DFT results

Formula & Space group & System & experimental value & Functional & Result \\
\hline
BaV2F12 & Fd-3 & - & - & HSE06 & computed band gap 5.3 eV \\
PtSiSb$_{2}$ & P2$_{1}$/c, No. 14 & - & - & r²SCAN & magnetic moment 0.0 μB per atom \\
CdSe & P4$_{2}$/mnm, No. 136 & - & CdSe (P63mc): formation enthalpy = -32.6 kcal/mol (300 K) & r2SCAN+rVV10 & formation energy -0.7 eV per atom \\
Fe$_{2}$Pd$_{3}$CuAl$_{6}$(0001) surface & P$\bar{3}$m1, No. 164 & - & - & r²SCAN & work function 4.6 eV \\
KBaTaReO$_{6}$(110) surface & F$\bar{4}$3m, No. 216 & - & - & r²SCAN & surface energy 1.5 J/m² \\
Cd3RhO6 & R-3 & - & - & r²SCAN & density 6.76 g/cm³; energy above competing phases 109 meV/atom; cohesive energy 3.50 eV/atom \\
MnGeO$_{2}$(BO$_{3}$) & P2$_{1}$/c, No. 14 & - & - & r2SCAN+U & volume 9 Å³ per atom \\
Cu$_{2}$Ta$_{2}$Se$_{5}$ & P2$_{1}$/m, No. 11 & - & - & r2SCAN+rVV10 & volume 20 Å³ per atom \\
In2Ge2Te5 & P1 & - & - & r2SCAN+rVV10 & formation energy -0.2 eV per atom \\
Ni$_{9}$N & I4/mmm, No. 139 & - & - & r²SCAN & volume 10 Å³ per atom \\
NiMo$_{2}$Cl$_{8}$ & C2/m, No. 12 & - & - & r2SCAN+U+rVV10 & bulk modulus 21 GPa \\
MgFe$_{2}$RuO$_{6}$ & R3, No. 146 & - & - & HSE06 & computed least direct gap 1.62 eV \\
SnWO5 & P1 & - & - & r2SCAN+rVV10 & density 7.61 g/cm³; cohesive energy 5.86 eV/atom \\
Na$_{3}$AlAs$_{2}$ & Ibam, No. 72 & - & - & SCAN & formation energy -0.6 eV per atom \\
GeO$_{2}$ & Pa$\bar{3}$, No. 205 & - & GeO2 (amorphous): Young's modulus = 43.1 GPa, bulk modulus = 23 GPa; GeO2 (amorphous, vitreous): shear modulus = 18.1 GPa (298 K) & HSE06 & Young's modulus in HSE06 436 GPa; shear modulus in HSE06 174 GPa; bulk modulus 291 GPa \\
RuOs2O6 & P42/mnm & (103) surface & - & r²SCAN & work function 5.1 eV \\